First-principles data

formula, space group, system, method, remark, result
ordered In0.8Al0.2Sb, #160, -, r2SCAN+SOC, -, average volume per atom 34.0 Å³/atom
PtPd2, #63, -3% axial strain in the [001] direction, AM05, -, density of states within about 0.2 eV of the Fermi energy 1.920 states/eV per atom
ZrSnTe4, #82, in the TiSnTe4 lattice, HISS+SOC, -, calculated direct band gap 1.276 eV
Hg3Ga3SbAs2Te3, #8, -, DFT-PBEsol, doubtful: it relaxed to a cell whose proportions differ from the given one's by over 8%, ΔEf -0.14 eV/atom
TiZn2Sb, #119, in the ZrZn2Sb lattice, DFT-r2SCAN, -, average nearest-neighbor distance ⟨dNN⟩ 2.833 Å; Ti-site bond length averaged over the 12 nearest neighbours 2.985 Å
CaPd2AgZn2, #164, -, DFT-HSE06, -, density of states within about 0.2 eV of the Fermi energy 0.307 states/eV per atom; VRH shear modulus G 23.89 GPa; Hill Young's modulus EH 64.04 GPa; elastic tensor component C11 130.2 GPa; elastic tensor component C12 84.01 GPa; elastic tensor component C13 41.39 GPa
CsLiSe, #187, -, DFT-r2SCAN, -, calculated direct band gap 2.546 eV
AgNiP, P4/nmm, -, PBEsol+DMFT, -, max. long-lived d moment (PM state) 0.078 μB; largest instantaneous d-electron local moment 1.003 μB; m*/m_band 1.180
IrCuGaAl, #67, -, PET-OMat-S (machine-learned potential), -, ΔEf -0.50 eV/atom
Y2TiMoO8, I-4, -, DFT-PBEsol, without LO-TO splitting, ω_max(Γ) 862 cm⁻¹
BaLa2Ru, #160, -, vdW-DF-cx, -, average volume per atom 35.5 Å³/atom
Sc6Ga2N, #225, -, DFT-HSE06, -, density of states within about 0.2 eV of the Fermi energy 0.707 states/eV per atom